{"formula": "YBi3O4Se2", "sg": "Amm2, No. 38", "case": "+0.5% equibiaxial strain in (001)", "xc": "GGA-PBEsol", "calculated band-gap energy [eV]": 1.4}
{"formula": "BaCaS2", "sg": "R-3m, No. 166", "case": "+1.6% equibiaxial strain in (0001)", "xc": "DD-r²SCANH", "calculated band-gap energy [eV]": 3.8}
{"formula": "MgCd3S2Se2", "sg": "R3m, No. 160", "xc": "HSE", "calculated band-gap energy [eV]": 0.9}
{"formula": "Mg3STe2", "sg": "P-3m1, No. 164", "case": "+2% equibiaxial strain in (10-10)", "xc": "r²SCAN", "calculated band-gap energy [eV]": 0.8}